Relaxed structures from a DFT study of these cases:
- N on O's site with added H near the interface of amorphous Al2O3 on amorphous InGaZnO4
- N on O's site near the interface of amorphous Al2O3 on amorphous InGaZnO4

They can include metastable forms and reference structures, such as a clean host or a free molecule. Learned potentials proposed many of the starting structures, and made any amorphous part.

A periodic cell (Al52Ga20HIn20NO157Zn20, charge +5, net moment 1 μB), relaxed in r2SCAN:
271
Lattice="11 0 0 0 11 0 0 0 25.6374" pbc="T T T"
O 7.607 9.545 0.248
O 0.341 9.966 0.254
Ga 8.289 3.88 0.426
O 5.579 7.192 0.392
In 2.615 3.988 0.564
Zn 3.676 0.554 0.702
Zn 7.075 0.348 0.762
Ga 5.712 5.378 1.082
In 3.558 7.543 1.133
In 9.452 9.159 1.087
O 6.02 3.326 1.199
O 8.931 5.46 1.16
O 1.407 7.77 1.179
In 10.955 6.202 1.256
O 3.872 5.414 1.417
O 9.143 2.739 1.62
O 3.371 9.847 1.619
O 3.223 2.232 1.661
Zn 0.035 2.943 1.685
O 0.496 1.029 1.773
Zn 1.495 9.7 1.881
O 0.967 4.525 2.208
O 5.822 0.365 2.338
O 8.785 10.737 2.402
Ga 5.777 2.196 2.582
O 9.656 7.647 2.582
O 6.388 5.689 2.855
Zn 8.438 5.95 3.022
Ga 10.37 0.387 3.07
O 4.322 7.747 3.111
Ga 2.863 2.072 3.445
Zn 8.838 2.961 3.511
O 0.388 9.81 3.505
In 4.275 9.935 3.52
O 1.004 6.76 3.744
O 7.154 2.162 3.825
O 4.596 2.781 3.908
Zn 4.96 4.798 3.935
Ga 1.342 4.918 4.007
Ga 10.734 8.078 4.027
In 7.359 10.998 4.115
O 2.951 0.435 4.225
Zn 2.837 7.181 4.23
O 9.361 4.621 4.265
O 1.65 3.051 4.362
In 6.025 7.399 4.362
O 10.099 1.545 4.469
O 6.016 9.468 4.508
O 3.199 5.269 4.627
O 7.944 6.971 4.988
Zn 1.598 10.283 5.024
O 2.917 8.879 5.116
O 8.76 10.093 5.412
Ga 5.709 2.511 5.493
O 6.148 4.323 5.526
Zn 0.118 2.988 5.63
O 10.69 8.229 5.846
O 6.581 0.99 5.947
O 0.841 4.915 5.92
In 8.244 5.047 5.936
O 5.096 6.862 6.211
In 9.734 0.593 6.414
In 2.789 4.103 6.416
O 4.152 2.43 6.648
In 8.653 8.309 6.599
Zn 0.261 6.536 6.712
O 0.778 10.805 6.71
In 3.784 8.271 6.916
Zn 2.724 0.949 7.041
O 9.713 2.665 7.021
O 1.506 2.553 7.164
O 9.381 6.34 7.322
O 4.122 10.395 7.288
Zn 5.636 5.364 7.362
O 1.706 7.643 7.597
In 6.269 10.849 7.607
Ga 0.698 9.235 7.728
O 7.386 4.498 7.801
O 6.994 8.873 7.778
O 8.362 0.463 8.057
O 3.975 4.568 8.186
In 8.018 2.585 8.426
Ga 4.327 2.654 8.615
O 10.02 9.037 8.55
O 6.017 1.869 8.699
In 0.205 3.056 8.719
Zn 8.605 5.586 8.943
O 4.136 8.266 9.013
O 3.234 1.117 9.088
O 1.838 9.743 9.226
Ga 3.763 10.171 9.163
O 5.88 6.022 9.535
O 9.41 3.885 9.563
Zn 2.101 7.676 9.598
In 6.235 8.128 9.562
O 10.839 1.237 9.67
In 9.301 10.904 9.828
O 5.569 10.338 9.892
Zn 1.531 0.491 10.009
O 1.575 3.888 10.05
Ga 4.307 5.206 10.113
Ga 9.863 7.933 10.145
O 8.194 7.096 10.158
O 0.342 6.919 10.366
O 8.062 1.526 10.548
O 4.347 3.339 10.451
Zn 6.113 1.299 10.577
O 2.978 6.382 10.771
O 9.741 9.447 11.207
Ga 2.693 2.949 11.26
Zn 6.958 5.786 11.318
In 9.125 2.999 11.496
In 1.06 5.324 11.559
O 3.254 9.221 11.562
O 2.095 1.271 11.685
Zn 4.94 10.196 11.889
O 5.12 5.762 12.046
Ga 4.131 7.371 11.986
O 5.806 8.375 12.052
O 5.296 1.02 12.274
O 10.883 3.468 12.324
O 8.009 4.564 12.286
O 2.591 4.12 12.671
O 10.247 0.338 13.125
Ga 1.004 1.045 13.103
Ga 2.181 9.087 13.058
Ga 9.868 9.44 13.088
Zn 4.253 4.641 13.433
O 8.492 8.324 13.507
O 0.458 8.431 13.491
O 0.441 5.654 13.581
O 3.241 7.624 13.582
Ga 5.98 1.853 13.728
O 7.836 2.166 13.687
Ga 6.73 8.314 13.709
Al 7.681 4.052 13.95
O 5.84 3.674 13.984
Al 0.134 3.973 14.036
O 1.872 10.656 13.965
O 6.287 10.135 14.255
O 0.81 2.304 14.41
Al 0.597 7.021 14.641
H 7.149 10.488 14.599
In 9.539 1.517 14.775
O 9.474 3.735 14.844
O 7.46 5.56 14.938
O 5.772 7.625 15.235
O 5.145 1.272 15.347
O 4.153 5.693 15.296
Al 3.715 7.528 15.371
O 3.604 9.461 15.353
O 9.537 10.067 15.427
Al 5.038 10.501 15.509
O 2.015 6.796 15.662
Al 2.07 10.337 15.719
N 8.456 10.832 15.721
O 3.078 3.369 15.827
Al 5.849 5.624 15.817
O 10.293 7.082 15.814
O 0.73 4.249 16.004
Al 8.643 6.38 16.044
Al 1.476 2.464 16.138
Al 2.515 5.078 16.087
O 2.289 0.918 16.388
Al 4.602 2.679 16.396
O 8.263 8.068 16.498
O 0.749 9.414 16.462
O 10.593 1.921 16.631
Al 9.987 8.726 16.591
Al 10.059 3.687 16.684
O 5.749 4.014 16.698
Al 6.57 8.163 16.922
O 5.608 9.747 16.977
O 8.091 10.662 16.97
O 8.851 4.942 17.134
O 6.631 6.279 17.331
O 7.764 2.455 17.373
O 3.981 7.613 17.359
Al 7.261 4.085 17.626
O 2.573 5.189 17.878
O 2.879 10.148 17.893
O 4.34 1.897 17.972
Al 4.3 9.205 18.036
O 1.611 2.564 18.115
Al 2.679 0.995 18.238
Al 7.801 0.975 18.189
Al 1.2 9.511 18.214
O 10.324 3.485 18.53
Al 2.861 6.806 18.487
O 10.261 9.006 18.495
Al 10.883 1.77 18.662
Al 1.26 4.266 18.737
O 1.463 7.846 18.695
O 6.702 8.303 18.701
O 0.897 0.186 18.857
O 0.161 5.659 18.908
O 9.345 0.8 18.997
Al 7.21 6.617 19.083
O 6.417 0.359 19.198
O 8.967 6.724 19.235
O 7.454 4.601 19.33
Al 9.482 4.96 19.271
Al 10.742 7.323 19.293
Al 5.082 1.521 19.525
Al 9.568 10.196 19.691
O 4.622 9.317 19.782
Al 6.439 9.588 19.844
O 3.539 0.752 20.044
O 3.588 6.682 20.111
O 1.928 4.219 20.425
O 6.083 6.316 20.421
O 8.085 9.818 20.439
O 0.498 1.932 20.478
O 6.061 2.628 20.595
O 1.889 9.675 20.743
Al 0.924 0.216 20.764
Al 6.219 4.572 20.836
O 9.798 4.726 20.999
O 0.044 7.458 21.03
Al 3.577 10.135 21.032
Al 2.984 5.427 21.162
Al 4.977 7.496 21.195
O 10.412 10.405 21.176
O 6.219 8.802 21.548
Al 1.295 3.003 21.567
O 4.441 4.507 21.662
Al 1.573 8.16 21.807
Al 0.065 5.8 21.862
O 3.547 8.475 22.044
Al 6.877 1.919 22.05
Al 7.671 9.625 22.137
O 1.839 6.314 22.181
O 7.229 4.832 22.348
O 8.503 2.459 22.424
O 1.102 0.436 22.544
Al 8.969 4.331 22.527
O 3.987 0.025 22.634
O 2.712 2.5 22.571
O 6.877 0.195 22.651
O 0.44 4.022 22.708
Al 4.179 3.371 22.99
O 5.105 6.729 23.028
Al 10.646 10.293 22.968
O 9.779 6.008 23.119
O 9.072 9.186 23.116
O 5.701 2.496 23.21
Al 2.562 0.873 23.308
O 0.755 8.857 23.311
Al 6.55 5.869 23.646
Al 4.147 8.094 23.671
Al 5.405 10.958 23.708
Al 9.289 7.528 23.83
Al 8.968 1.933 24.077
O 7.557 7.255 24.157
O 5.407 9.257 24.233
O 10.146 0.634 24.257
O 9.419 3.702 24.385
Al 0.212 4.03 24.434
O 4.117 3.576 24.735
O 2.849 8.06 24.793
O 2.272 0.546 24.968
O 6.648 4.725 25.049
Al 5.795 2.747 25.07
Al 1.06 8.415 25.064
O 5.28 0.899 25.21
O 7.589 2.008 25.19
Al 6.587 8.336 25.201
O 1.067 5.271 25.281
O 10.277 7.71 25.286
O 0.736 2.646 25.391
Al 0.589 0.796 25.56

A periodic cell (Al52Ga20HIn20NO157Zn20, charge +5, net moment 1 μB), relaxed in r2SCAN:
271
Lattice="11 0 0 0 11 0 0 0 25.6374" pbc="T T T"
O 7.613 9.54 0.248
O 0.349 9.961 0.249
Ga 8.291 3.877 0.431
O 5.582 7.187 0.389
In 2.619 3.983 0.561
Zn 3.687 0.553 0.713
Zn 7.083 0.343 0.773
Ga 5.713 5.372 1.083
In 3.562 7.54 1.137
In 9.458 9.159 1.091
O 6.025 3.323 1.199
O 8.928 5.46 1.16
O 1.412 7.765 1.178
In 10.955 6.2 1.26
O 3.873 5.41 1.409
O 9.147 2.739 1.625
O 3.372 9.844 1.623
O 3.22 2.232 1.666
Zn 0.04 2.94 1.69
O 0.494 1.024 1.774
Zn 1.495 9.694 1.887
O 0.965 4.527 2.211
O 5.819 0.368 2.336
O 8.785 10.735 2.405
Ga 5.781 2.198 2.588
O 9.655 7.645 2.584
O 6.383 5.688 2.856
Zn 8.432 5.949 3.024
Ga 10.37 0.385 3.077
O 4.311 7.746 3.119
Ga 2.861 2.074 3.453
Zn 8.843 2.961 3.519
O 0.387 9.808 3.512
In 4.266 9.934 3.529
O 7.158 2.161 3.829
O 1.002 6.768 3.752
O 4.596 2.779 3.912
Zn 4.96 4.796 3.945
Ga 1.337 4.924 4.011
Ga 10.724 8.079 4.037
In 7.353 0 4.123
O 2.935 0.431 4.223
O 9.355 4.627 4.268
Zn 2.834 7.186 4.256
O 1.645 3.055 4.366
In 6.013 7.397 4.367
O 10.1 1.542 4.476
O 6.013 9.466 4.501
O 3.196 5.271 4.626
O 7.932 6.973 4.994
Zn 1.59 10.277 5.045
O 2.92 8.884 5.14
O 8.749 10.096 5.425
Ga 5.704 2.513 5.505
O 6.145 4.325 5.532
Zn 0.119 2.99 5.641
O 0.835 4.926 5.925
In 8.241 5.05 5.943
O 10.668 8.235 5.853
O 6.568 0.984 5.95
O 5.087 6.877 6.22
In 9.727 0.595 6.426
In 2.782 4.111 6.418
O 4.141 2.433 6.646
In 8.63 8.31 6.603
Zn 0.254 6.552 6.717
O 0.771 10.806 6.732
In 3.788 8.289 6.948
O 9.713 2.667 7.028
Zn 2.721 0.952 7.064
O 1.499 2.558 7.172
O 9.373 6.356 7.334
O 4.121 10.406 7.324
Zn 5.641 5.39 7.383
O 1.688 7.665 7.62
In 6.267 10.865 7.632
O 7.39 4.502 7.804
O 6.996 8.888 7.816
Ga 0.697 9.261 7.783
O 8.364 0.467 8.074
O 3.965 4.585 8.168
In 8.022 2.591 8.435
Ga 4.324 2.67 8.606
O 10.03 9.066 8.633
O 6.017 1.886 8.684
In 0.204 3.052 8.736
Zn 8.598 5.592 8.954
O 4.133 8.286 9.043
O 3.226 1.139 9.098
Ga 3.777 10.19 9.215
O 1.845 9.757 9.272
O 5.872 6.036 9.515
O 9.413 3.89 9.572
Zn 2.085 7.691 9.61
In 6.233 8.155 9.611
O 10.831 1.232 9.693
In 9.288 10.905 9.862
Zn 1.535 0.515 10.025
O 5.556 10.381 9.952
O 1.574 3.884 10.067
Ga 4.302 5.22 10.098
O 8.2 7.084 10.179
Ga 9.848 7.937 10.2
O 4.345 3.365 10.421
O 0.343 6.957 10.438
Zn 6.1 1.329 10.574
O 8.056 1.535 10.555
O 2.96 6.389 10.756
Ga 2.726 2.952 11.263
Zn 6.92 5.805 11.326
O 9.609 9.43 11.303
In 9.112 3.012 11.508
In 1.062 5.32 11.573
O 3.284 9.255 11.622
O 2.121 1.278 11.698
Ga 4.119 7.368 11.947
O 5.858 8.235 11.872
O 5.072 5.717 12.025
Zn 4.899 10.325 12.042
O 5.198 1.241 12.229
O 10.876 3.482 12.333
O 8.006 4.596 12.285
O 2.585 4.114 12.683
O 10.268 0.418 13.101
Ga 1.04 1.086 13.119
Ga 2.206 9.08 13.113
Ga 9.939 9.546 13.141
Zn 4.256 4.621 13.436
O 0.44 5.663 13.611
O 3.265 7.599 13.578
O 0.44 8.435 13.553
Ga 6.496 8.433 13.614
O 8.378 8.415 13.612
Ga 5.989 1.871 13.726
O 7.844 2.205 13.653
Al 7.699 4.075 13.946
O 5.854 10.127 13.868
Al 0.149 3.976 14.038
O 1.841 10.657 13.99
O 5.859 3.713 14.071
O 0.851 2.334 14.424
H 8.504 8.286 14.58
Al 0.583 7.004 14.704
In 9.509 1.541 14.777
O 9.503 3.729 14.86
O 7.507 5.559 14.95
O 5.755 7.634 15.185
O 5.152 1.272 15.329
O 4.171 5.686 15.323
O 9.597 9.986 15.279
Al 3.727 7.518 15.374
O 3.545 9.426 15.395
Al 5.019 10.482 15.361
O 2.028 6.79 15.685
Al 2.053 10.336 15.748
N 8.534 10.783 15.655
O 3.105 3.365 15.848
Al 5.88 5.556 15.787
O 10.27 7.065 15.885
O 0.759 4.251 16.046
Al 1.503 2.463 16.149
Al 2.546 5.072 16.11
Al 8.587 6.343 16.18
O 2.304 0.916 16.402
Al 4.629 2.658 16.397
O 8.249 8.114 16.352
O 0.738 9.429 16.512
O 10.613 1.903 16.63
Al 9.999 8.757 16.621
Al 10.107 3.67 16.692
O 5.764 4.008 16.756
Al 6.559 8.183 16.845
O 5.643 9.778 16.865
O 8.333 10.599 16.941
O 8.849 4.858 17.167
O 7.741 2.347 17.322
O 6.731 6.312 17.253
O 4.042 7.617 17.366
Al 7.285 3.966 17.65
O 2.613 5.192 17.9
O 2.896 10.147 17.912
O 4.362 1.882 17.975
Al 4.348 9.243 17.978
O 1.629 2.556 18.131
Al 7.834 0.882 18.152
Al 2.703 0.992 18.247
Al 1.233 9.501 18.257
O 10.326 3.449 18.544
Al 2.912 6.815 18.49
O 10.268 8.98 18.518
O 6.727 8.316 18.633
Al 10.895 1.75 18.677
Al 1.294 4.259 18.739
O 1.487 7.822 18.69
O 0.907 0.177 18.875
O 0.167 5.629 18.887
O 9.354 0.772 19.015
Al 7.212 6.618 19.039
O 6.439 0.312 19.162
O 8.974 6.702 19.156
O 7.449 4.568 19.32
Al 9.489 4.931 19.255
Al 10.764 7.295 19.272
Al 5.115 1.49 19.514
O 4.644 9.309 19.747
Al 9.587 10.173 19.715
Al 6.455 9.556 19.832
O 3.566 0.739 20.046
O 3.609 6.674 20.122
O 1.935 4.213 20.433
O 6.101 6.312 20.387
O 8.099 9.776 20.439
O 0.506 1.919 20.495
O 6.083 2.599 20.587
O 1.899 9.659 20.725
Al 0.936 0.206 20.779
Al 6.23 4.562 20.822
O 9.792 4.735 20.991
O 0.05 7.44 21.011
Al 3.596 10.118 21.014
Al 2.995 5.418 21.165
Al 4.989 7.475 21.195
O 10.424 10.393 21.195
O 6.226 8.782 21.534
Al 1.302 2.997 21.573
O 4.456 4.494 21.651
Al 1.578 8.149 21.801
Al 0.069 5.793 21.86
Al 6.891 1.906 22.05
O 3.558 8.469 22.034
Al 7.675 9.607 22.139
O 1.845 6.307 22.178
O 7.233 4.829 22.338
O 8.513 2.455 22.427
Al 8.975 4.326 22.525
O 3.998 0.012 22.63
O 6.885 0.18 22.643
O 1.121 0.409 22.555
O 2.719 2.491 22.573
O 0.435 4.017 22.706
Al 4.191 3.359 22.985
O 5.111 6.718 23.015
Al 10.655 10.282 22.984
O 9.784 6.004 23.117
O 9.076 9.177 23.122
O 5.712 2.485 23.206
Al 2.579 0.862 23.312
O 0.758 8.837 23.308
Al 6.555 5.859 23.644
Al 4.155 8.088 23.666
Al 5.414 10.951 23.706
Al 9.293 7.519 23.836
Al 8.976 1.93 24.082
O 7.559 7.246 24.155
O 5.421 9.247 24.223
O 10.155 0.631 24.258
O 9.422 3.701 24.387
Al 0.214 4.028 24.435
O 4.124 3.568 24.73
O 2.859 8.056 24.79
O 2.284 0.547 24.974
O 6.651 4.716 25.044
Al 5.803 2.74 25.07
Al 1.068 8.405 25.065
O 5.286 0.893 25.207
O 7.596 2.001 25.193
Al 6.594 8.329 25.203
O 1.069 5.269 25.281
O 10.28 7.705 25.29
O 0.74 2.644 25.391
Al 0.599 0.793 25.563

A periodic cell (Al52Ga20HIn20NO157Zn20, charge +6), relaxed in r2SCAN:
271
Lattice="11 0 0 0 11 0 0 0 25.6374" pbc="T T T"
O 7.603 9.54 0.25
O 0.333 9.963 0.25
Ga 8.279 3.873 0.434
O 5.56 7.186 0.38
In 2.609 3.989 0.575
Zn 3.67 0.552 0.711
Zn 7.085 0.346 0.777
Ga 5.706 5.378 1.084
In 3.546 7.54 1.145
In 9.447 9.155 1.093
O 6.026 3.325 1.202
O 8.925 5.456 1.155
O 1.398 7.768 1.182
In 10.949 6.198 1.258
O 3.869 5.41 1.431
O 9.14 2.733 1.622
O 3.366 9.846 1.625
O 3.222 2.232 1.665
Zn 0.033 2.939 1.691
O 0.497 1.025 1.774
Zn 1.49 9.7 1.881
O 0.962 4.525 2.214
O 5.821 0.365 2.342
O 8.779 10.74 2.398
Ga 5.774 2.196 2.585
O 9.658 7.643 2.585
O 6.388 5.697 2.851
Zn 8.436 5.951 3.017
Ga 10.366 0.387 3.067
O 4.317 7.753 3.118
Ga 2.864 2.075 3.45
Zn 8.835 2.966 3.512
O 0.386 9.814 3.508
In 4.274 9.938 3.525
O 7.151 2.166 3.829
O 1.014 6.771 3.755
O 4.596 2.787 3.91
Zn 4.957 4.803 3.925
Ga 1.347 4.93 4.008
Ga 10.737 8.081 4.029
In 7.354 0.002 4.116
O 2.956 0.441 4.234
O 9.364 4.626 4.263
Zn 2.843 7.194 4.261
O 1.662 3.063 4.372
In 6.024 7.405 4.356
O 10.104 1.552 4.463
O 6.014 9.473 4.518
O 3.204 5.279 4.631
O 7.945 6.979 4.983
Zn 1.601 10.286 5.024
O 2.929 8.892 5.142
O 8.765 10.099 5.402
Ga 5.719 2.517 5.488
O 6.152 4.332 5.519
Zn 0.122 2.997 5.623
O 10.694 8.242 5.848
O 0.841 4.922 5.926
In 8.251 5.063 5.931
O 6.591 0.997 5.955
O 5.107 6.883 6.214
In 9.745 0.598 6.397
In 2.791 4.098 6.403
In 8.648 8.319 6.581
O 4.163 2.435 6.651
Zn 0.269 6.551 6.705
O 0.793 10.819 6.718
In 3.81 8.293 6.939
O 9.727 2.667 7.019
Zn 2.745 0.946 7.053
O 1.518 2.55 7.167
Zn 5.636 5.365 7.328
O 9.385 6.366 7.33
O 4.14 10.404 7.333
O 1.716 7.658 7.606
In 6.279 10.855 7.614
Ga 0.73 9.256 7.733
O 7.387 4.513 7.793
O 7.021 8.886 7.806
O 8.374 0.479 8.043
O 3.979 4.586 8.171
In 8.021 2.598 8.399
Ga 4.338 2.661 8.609
O 10.045 9.078 8.555
O 6.03 1.88 8.696
In 0.215 3.06 8.708
Zn 8.591 5.602 8.937
O 4.157 8.274 9.043
O 3.249 1.129 9.108
Ga 3.8 10.18 9.227
O 1.86 9.75 9.259
O 9.419 3.903 9.539
O 5.885 6.029 9.549
Zn 2.114 7.692 9.594
In 6.26 8.146 9.596
O 10.847 1.263 9.717
In 9.31 10.925 9.803
O 5.603 10.35 9.944
Zn 1.545 0.512 10.001
O 1.584 3.886 10.054
Ga 4.285 5.218 10.066
Ga 9.879 7.931 10.076
O 8.221 7.099 10.175
O 4.347 3.365 10.434
O 0.358 6.953 10.395
O 8.079 1.535 10.55
Zn 6.123 1.31 10.573
O 2.975 6.394 10.766
O 9.7 9.432 11.197
Ga 2.717 2.948 11.255
Zn 6.89 5.723 11.286
In 9.136 3.036 11.456
In 1.082 5.33 11.543
O 3.356 9.255 11.623
O 2.124 1.267 11.693
Ga 4.156 7.363 11.967
O 5.897 8.268 11.971
Zn 5.057 10.232 12.036
O 5.083 5.722 12.054
O 5.261 1.141 12.248
O 10.878 3.485 12.325
O 8.037 4.614 12.283
O 2.57 4.1 12.691
Ga 10.04 9.497 12.992
Ga 1.09 1.06 13.136
H 8.722 7.474 13.08
Ga 2.283 9.106 13.111
O 10.31 0.33 13.172
Zn 4.255 4.597 13.425
O 8.511 8.325 13.497
O 0.495 8.438 13.512
O 0.431 5.688 13.568
O 3.283 7.602 13.589
Ga 6.005 1.834 13.738
O 7.861 2.187 13.674
Ga 6.6 8.406 13.71
Al 7.692 4.071 13.934
O 5.867 3.68 14.019
Al 0.157 4.002 14.018
O 6.096 10.131 14.01
O 1.888 10.651 14.019
O 0.816 2.326 14.41
In 9.566 1.602 14.71
Al 0.613 7.013 14.668
O 9.496 3.776 14.836
O 7.479 5.585 14.916
O 5.78 7.614 15.238
O 5.152 1.26 15.346
O 4.159 5.687 15.311
Al 3.731 7.517 15.381
O 3.596 9.431 15.388
Al 5.083 10.469 15.396
O 9.426 10.024 15.469
O 2.025 6.799 15.684
O 3.089 3.362 15.84
Al 5.86 5.581 15.79
O 10.267 7.049 15.813
Al 2.087 10.322 15.79
N 8.618 10.892 15.898
O 0.746 4.258 16.015
Al 1.483 2.477 16.14
Al 2.543 5.074 16.103
Al 8.589 6.354 16.12
O 2.266 0.928 16.402
Al 4.612 2.651 16.401
O 8.26 8.082 16.504
O 0.687 9.434 16.483
O 10.563 1.917 16.604
Al 10.082 3.697 16.688
O 5.743 4.008 16.713
Al 10.004 8.645 16.654
Al 6.549 8.14 16.917
O 5.657 9.764 16.919
O 8.163 10.667 17.025
O 8.827 4.891 17.136
O 6.684 6.268 17.298
O 7.679 2.402 17.405
O 4.028 7.618 17.369
Al 7.245 4.047 17.649
O 2.606 5.193 17.893
O 2.852 10.133 17.85
O 4.323 1.887 17.985
Al 4.319 9.245 17.985
O 1.584 2.571 18.118
Al 2.658 0.996 18.242
Al 7.75 1.004 18.319
Al 1.192 9.496 18.257
O 10.261 3.441 18.532
Al 2.9 6.815 18.497
O 10.255 8.973 18.523
Al 10.871 1.765 18.689
Al 1.3 4.268 18.748
O 1.459 7.811 18.663
O 6.692 8.289 18.694
O 0.886 0.185 18.855
O 0.151 5.611 18.885
O 9.334 0.752 18.996
Al 7.208 6.601 19.087
O 6.376 0.339 19.24
O 8.971 6.696 19.204
O 7.443 4.587 19.34
Al 9.471 4.92 19.285
Al 10.754 7.274 19.298
Al 5.037 1.516 19.552
O 4.601 9.342 19.742
Al 9.555 10.154 19.724
Al 6.41 9.555 19.861
O 3.484 0.746 20.042
O 3.586 6.677 20.132
O 1.933 4.205 20.435
O 6.078 6.303 20.418
O 8.061 9.794 20.447
O 0.483 1.922 20.488
O 6.051 2.612 20.598
O 1.87 9.642 20.702
Al 0.924 0.204 20.769
Al 6.207 4.56 20.85
O 9.791 4.717 21.011
O 0.048 7.426 21.025
Al 3.559 10.114 21.025
Al 2.979 5.417 21.179
Al 4.97 7.458 21.229
O 10.408 10.395 21.186
O 6.191 8.785 21.545
Al 1.288 2.992 21.578
O 4.437 4.498 21.669
Al 1.567 8.143 21.815
Al 0.062 5.782 21.889
O 3.533 8.472 22.044
Al 6.865 1.907 22.065
O 1.836 6.302 22.196
Al 7.647 9.607 22.154
O 8.491 2.451 22.424
O 7.216 4.828 22.355
O 1.115 0.407 22.538
Al 8.954 4.325 22.541
O 3.985 0.017 22.62
O 2.708 2.491 22.575
O 6.863 0.182 22.651
O 0.442 4.02 22.715
Al 4.169 3.366 23.005
O 5.088 6.721 23.027
Al 10.64 10.283 22.98
O 9.765 6.002 23.127
O 9.061 9.177 23.114
O 5.689 2.489 23.216
Al 2.565 0.862 23.311
O 0.745 8.843 23.308
Al 6.538 5.864 23.658
Al 4.135 8.094 23.681
Al 5.393 10.954 23.713
Al 9.276 7.521 23.84
Al 8.963 1.925 24.08
O 10.148 0.63 24.248
O 7.54 7.256 24.153
O 5.402 9.252 24.228
O 9.413 3.695 24.382
Al 0.206 4.023 24.443
O 4.112 3.576 24.745
O 2.838 8.059 24.798
O 2.27 0.54 24.969
Al 5.788 2.739 25.079
O 6.642 4.721 25.052
Al 1.051 8.409 25.07
O 5.269 0.896 25.212
O 7.584 1.998 25.191
Al 6.577 8.335 25.209
O 1.061 5.267 25.284
O 10.268 7.707 25.289
O 0.73 2.639 25.393
Al 0.588 0.792 25.563
